First-principles data

Q: What does WC give for AlAg (P2/m)?
A: The D(E) averaged from about 0.2 eV below to about 0.2 eV above EF is 0.331 states/eV per atom.

Task: estimate the r²SCAN result for B1 LaSe (+1.5% biaxial strain parallel to (001)).
Answer: D(E) averaged from about 0.2 eV below to about 0.2 eV above EF 0.586 states/eV per atom, Fermi velocity averaged over the Fermi surface 7.019 10⁵ m/s, Drude plasma energy ħω_p averaged over directions 5.542 eV, basal-plane Drude plasma energy ħω_p 5.471 eV, intraband plasma energy for polarisation parallel to the c axis 5.681 eV and directionally averaged resistivity–mean free path product 12.06 10⁻¹⁶ Ω m²